[MVS] W2Ta2S3Se5 (P3m1), neutral vacancy on the sulfur sublattice (site 2 of 3), supercell size: 36 atoms: density of states within about 0.4 eV of the Fermi level = 0.331 states/eV per atom